r²SCAN run on tetragonal CuAl₂ (space group I4/mcm), isolated 1.84 nm thick (110) slab, 17-layer slab, Al-terminated on both sides, outermost Al–Al interlayer spacing 1.35 Å before relaxation, ordered N adlayer on the top surface at 4.9 atoms/nm², transport along [11̄1̄] at 300 K (remark: not checked against measurements) finished: ballistic conductance per width (Fermi level shifted by -0.2 eV) = 13.3 G₀/nm, ballistic conductance per width (Fermi level shifted by -0.1 eV) = 12.6 G₀/nm, ballistic conductance per width (Fermi level shifted by +0.1 eV) = 13.1 G₀/nm, ballistic conductance per width (Fermi level shifted by +0.2 eV) = 12.8 G₀/nm
r²SCAN run on cubic CoSi₂ (space group Fm3̄m), isolated 0.71 nm thick (100) slab, 5 atomic layers, Si-terminated on both sides, ordered F adlayer of 7.1 atoms/nm² on the top surface, T = 300 K, transport along [011] (remark: not checked against measurements) finished: ballistic conductance per width (Fermi level shifted by -0.2 eV) = 7.55 G₀/nm, ballistic conductance per width (Fermi level shifted by -0.1 eV) = 6.82 G₀/nm, ballistic conductance per width (Fermi level shifted by +0.1 eV) = 6.91 G₀/nm, ballistic conductance per width (Fermi level shifted by +0.2 eV) = 6.71 G₀/nm
RPBE on rescaled r2SCAN geometries run on Mo (space group Im-3m), free-standing 1.1 nm thick (100) film, 7 atomic layers, 300 K, current along [011] (remark: not checked against measurements; functionals differ widely on its moments) finished: ballistic conductance per width = 14.8 G₀/nm, ballistic conductance per cross-sectional area = 1.04 ×10¹⁵ S/m², ratio to the bulk's ballistic conductance per area = 0.887, ratio to the bulk's conductivity (at the same constant relaxation time) = 0.442
r²SCAN run on cubic Ir (space group Fm3̄m), isolated 0.67 nm thick (111) slab, thickness: 3 atomic layers, top-side adsorbate: ordered F at 7.8 atoms/nm², temperature: 300 K, transport direction: [101̄] (remark: not checked against measurements) finished: ballistic conductance per width (Fermi level shifted by -0.2 eV) = 14.0 G₀/nm, ballistic conductance per width (Fermi level shifted by -0.1 eV) = 13.8 G₀/nm, ballistic conductance per width (Fermi level shifted by +0.1 eV) = 13.9 G₀/nm, ballistic conductance per width (Fermi level shifted by +0.2 eV) = 14.1 G₀/nm
r²SCAN run on MoP (space group P-6m2), free-standing 1.13 nm thick (11-20) film, 7 atomic layers, 300 K, current along [0001] (remark: not checked against measurements; magnetic here, unlike the bulk, perhaps spuriously; functionals differ widely on its moments) finished: ballistic conductance per width (Fermi level shifted by -0.2 eV) = 7.95 G₀/nm, ballistic conductance per width (Fermi level shifted by -0.1 eV) = 6.96 G₀/nm, ballistic conductance per width (Fermi level shifted by +0.1 eV) = 7.25 G₀/nm, ballistic conductance per width (Fermi level shifted by +0.2 eV) = 8.48 G₀/nm
RPBE on rescaled r2SCAN geometries run on Ta (space group Im-3m), free-standing 2.34 nm thick (110) film, 10 atomic layers, 300 K, current along [001] (remark: not checked against measurements) finished: ballistic conductance per width (Fermi level shifted by -0.2 eV) = 53.3 G₀/nm, ballistic conductance per width (Fermi level shifted by -0.1 eV) = 51.4 G₀/nm, ballistic conductance per width (Fermi level shifted by +0.1 eV) = 46.6 G₀/nm, ballistic conductance per width (Fermi level shifted by +0.2 eV) = 43.3 G₀/nm
PBEsol on rescaled r2SCAN geometries run on NiSi (space group Pnma), free-standing 0.67 nm thick (010) film, 4 atomic layers, with 3.5 N atoms/nm² adsorbed in an ordered layer on the top face, 300 K, current along [001] (remark: not checked against measurements) finished: ballistic conductance per width (Fermi level shifted by -0.2 eV) = 3.16 G₀/nm, ballistic conductance per width (Fermi level shifted by -0.1 eV) = 2.67 G₀/nm, ballistic conductance per width (Fermi level shifted by +0.1 eV) = 3.05 G₀/nm, ballistic conductance per width (Fermi level shifted by +0.2 eV) = 3.04 G₀/nm
RPBE on rescaled r2SCAN geometries run on RuAl (space group Pm-3m), free-standing 0.63 nm thick (110) film, 3 atomic layers, with 7.9 H atoms/nm² adsorbed in an ordered layer on the top face, 300 K, current along [001] (remark: not checked against measurements; functionals differ widely on its moments) finished: ballistic conductance per width (Fermi level shifted by -0.2 eV) = 9.01 G₀/nm, ballistic conductance per width (Fermi level shifted by -0.1 eV) = 7.42 G₀/nm, ballistic conductance per width (Fermi level shifted by +0.1 eV) = 8.83 G₀/nm, ballistic conductance per width (Fermi level shifted by +0.2 eV) = 8.33 G₀/nm
PBEsol on rescaled r2SCAN geometries run on cubic RhAl (space group Pm3̄m), isolated 0.63 nm thick (110) slab, thickness: 3 atomic layers, top-side adsorbate: ordered N at 8 atoms/nm², temperature: 300 K, transport direction: [11̄0] (remark: not checked against measurements; functionals differ widely on its moments) finished: ballistic conductance per width = 4.93 G₀/nm, ballistic conductance per cross-sectional area = 0.606 ×10¹⁵ S/m², ratio to the bulk's ballistic conductance per area = 1.43, ratio to the bulk's conductivity (at the same constant relaxation time) = 0.644, ratio to the clean film's ballistic conductance (along the same crystal direction) = 0.902
r²SCAN run on cubic W (space group Im3̄m), isolated 0.48 nm thick (100) slab, [011] transport, 3 ML slab, 300 K (remark: not checked against measurements; magnetic here, unlike the bulk, perhaps spuriously; functionals differ widely on its moments) finished: ballistic conductance per width (Fermi level shifted by -0.2 eV) = 9.27 G₀/nm, ballistic conductance per width (Fermi level shifted by -0.1 eV) = 8.55 G₀/nm, ballistic conductance per width (Fermi level shifted by +0.1 eV) = 7.74 G₀/nm, ballistic conductance per width (Fermi level shifted by +0.2 eV) = 7.92 G₀/nm
PBEsol on rescaled r2SCAN geometries run on cubic Ag (space group Fm3̄m), isolated 0.44 nm thick (110) slab, [001] transport, 3 ML slab, 300 K (remark: not checked against measurements) finished: ballistic conductance per width (Fermi level shifted by -0.2 eV) = 5.03 G₀/nm, ballistic conductance per width (Fermi level shifted by -0.1 eV) = 5.15 G₀/nm, ballistic conductance per width (Fermi level shifted by +0.1 eV) = 5.37 G₀/nm, ballistic conductance per width (Fermi level shifted by +0.2 eV) = 5.47 G₀/nm
PBEsol on rescaled r2SCAN geometries run on cubic Al₃Sc (space group Pm3̄m), isolated 0.61 nm thick (100) slab, 3 atomic layers, Al-terminated on both sides, ordered O adlayer of 6 atoms/nm² on the top surface, T = 300 K, transport along [010] (remark: not checked against measurements) finished: ballistic conductance per width (Fermi level shifted by -0.2 eV) = 5.28 G₀/nm, ballistic conductance per width (Fermi level shifted by -0.1 eV) = 5.52 G₀/nm, ballistic conductance per width (Fermi level shifted by +0.1 eV) = 3.74 G₀/nm, ballistic conductance per width (Fermi level shifted by +0.2 eV) = 3.72 G₀/nm
r²SCAN run on cubic NiAl (space group Pm3̄m), isolated 1.29 nm thick (100) slab, 9 atomic layers, Al-terminated on both sides, ordered Cl adlayer of 6.1 atoms/nm² on the top surface, T = 300 K, transport along [010] (remark: not checked against measurements) finished: ballistic conductance per width = 14.2 G₀/nm, ballistic conductance per cross-sectional area = 0.852 ×10¹⁵ S/m², ratio to the bulk's ballistic conductance per area = 0.862, ratio to the bulk's conductivity (at the same constant relaxation time) = 0.757, ratio to the clean film's ballistic conductance (along the same crystal direction) = 0.920
RPBE on rescaled r2SCAN geometries run on cubic Rh (space group Fm3̄m), isolated 1.21 nm thick (110) slab, thickness: 9 atomic layers, top-side adsorbate: ordered Cl at 9.8 atoms/nm², temperature: 300 K, transport direction: [001] (remark: not checked against measurements; functionals differ widely on its moments; the adsorbed atoms are so close that they probably repel and overlap) finished: ballistic conductance per width (Fermi level shifted by -0.2 eV) = 17.8 G₀/nm, ballistic conductance per width (Fermi level shifted by -0.1 eV) = 18.3 G₀/nm, ballistic conductance per width (Fermi level shifted by +0.1 eV) = 20.8 G₀/nm, ballistic conductance per width (Fermi level shifted by +0.2 eV) = 22.0 G₀/nm
r²SCAN run on tetragonal TaP (space group I4₁md), isolated 0.57 nm thick (001) slab, at 300 K, transport along the less conducting in-plane <100> axis, 4 atomic planes, top and bottom surfaces differ, upper one terminated by Ta (remark: not checked against measurements; magnetic here, unlike the bulk, perhaps spuriously; functionals differ widely on its moments) finished: ballistic conductance per width = 2.69 G₀/nm, ballistic conductance per cross-sectional area = 0.366 ×10¹⁵ S/m², ratio to the bulk's ballistic conductance per area = 7.16, ratio to the bulk's conductivity (at the same constant relaxation time) = 4.45, share of the ballistic conductance in the majority spin channel = 55 %
RPBE on rescaled r2SCAN geometries run on PtAl (space group P213), free-standing 0.24 nm thick (100) film, 2 atomic layers, both faces Al/Pt-terminated and cut 0.92 Å above the next Al/Pt layer, 300 K, current along the more conductive in-plane <100> axis (remark: not checked against measurements) finished: ballistic conductance per width = 4.08 G₀/nm, ballistic conductance per cross-sectional area = 1.28 ×10¹⁵ S/m², ratio to the bulk's ballistic conductance per area = 5.52, ratio to the bulk's conductivity (at the same constant relaxation time) = 9.30
r²SCAN run on tetragonal MoSi₂ (space group I4/mmm), isolated 1.13 nm thick (110) slab, thickness: 5 atomic layers, top-side adsorbate: ordered O at 5.6 atoms/nm², temperature: 300 K, transport direction: [11̄1̄] (remark: not checked against measurements) finished: ballistic conductance per width (Fermi level shifted by -0.2 eV) = 3.22 G₀/nm, ballistic conductance per width (Fermi level shifted by -0.1 eV) = 2.81 G₀/nm, ballistic conductance per width (Fermi level shifted by +0.1 eV) = 5.04 G₀/nm, ballistic conductance per width (Fermi level shifted by +0.2 eV) = 5.53 G₀/nm
PBEsol on rescaled r2SCAN geometries run on Cu (space group Fm-3m), free-standing 1.07 nm thick (100) film, 6 atomic layers, with 7.8 F atoms/nm² adsorbed in an ordered layer on the top face, 300 K, current along [011] (remark: not checked against measurements) finished: ballistic conductance per width (Fermi level shifted by -0.2 eV) = 10.4 G₀/nm, ballistic conductance per width (Fermi level shifted by -0.1 eV) = 8.33 G₀/nm, ballistic conductance per width (Fermi level shifted by +0.1 eV) = 9.62 G₀/nm, ballistic conductance per width (Fermi level shifted by +0.2 eV) = 12.6 G₀/nm
PBEsol on rescaled r2SCAN geometries run on cubic Au (space group Fm3̄m), isolated 1.24 nm thick (100) slab, [001] transport, 6 ML slab, 300 K (remark: not checked against measurements) finished: ballistic conductance per width = 12.6 G₀/nm, ballistic conductance per cross-sectional area = 0.796 ×10¹⁵ S/m², ratio to the bulk's ballistic conductance per area = 0.902, ratio to the bulk's conductivity (at the same constant relaxation time) = 0.847
r²SCAN run on cubic Al (space group Fm3̄m), isolated 2.99 nm thick (111) slab, [101̄] transport, 13 ML slab, 300 K (remark: not checked against measurements) finished: ballistic conductance per width (Fermi level shifted by -0.2 eV) = 45.2 G₀/nm, ballistic conductance per width (Fermi level shifted by -0.1 eV) = 42.7 G₀/nm, ballistic conductance per width (Fermi level shifted by +0.1 eV) = 44.1 G₀/nm, ballistic conductance per width (Fermi level shifted by +0.2 eV) = 46.1 G₀/nm
PBEsol + non-self-consistent spin-orbit coupling on rescaled r2SCAN geometries run on cubic RhSi (space group P2₁3), isolated 0.81 nm thick (111) slab, Rh-terminated upper face with the next Si layer 0.81 Å below the cut, dissimilar lower face, 12 atomic layers, I ∥ [12̄1] at 300 K (remark: not checked against measurements; very sensitive to the Fermi level) finished: ballistic conductance per width = 2.63 G₀/nm, ballistic conductance per cross-sectional area = 0.252 ×10¹⁵ S/m², ratio to the bulk's ballistic conductance per area = 2.54, ratio to the bulk's conductivity (at the same constant relaxation time) = 1.27
r2SCAN on rescaled PBEsol geometries run on cubic CoAl (space group Pm3̄m), isolated 1.4 nm thick (110) slab, [11̄0] transport, 7 ML slab, 300 K (remark: not checked against measurements) finished: ballistic conductance per width = 6.75 G₀/nm, ballistic conductance per cross-sectional area = 0.374 ×10¹⁵ S/m², ratio to the bulk's ballistic conductance per area = 0.987, ratio to the bulk's conductivity (at the same constant relaxation time) = 0.832
RPBE on rescaled r2SCAN geometries run on Ru (space group P63/mmc), free-standing 0.23 nm thick (10-10) film, 2 atomic layers, both faces Ru-terminated and cut 0.78 Å above the next layer, 300 K, current along [0001] (remark: not checked against measurements; the relaxation wasn't fully converged) finished: ballistic conductance per width = 6.00 G₀/nm, ballistic conductance per cross-sectional area = 1.96 ×10¹⁵ S/m², ratio to the bulk's ballistic conductance per area = 1.19, ratio to the bulk's conductivity (at the same constant relaxation time) = 0.729, share of the ballistic conductance in the majority spin channel = 48 %